GGA-PBE gives Li2GaInO4 in No. 20 a formation energy of -1.84 eV/atom.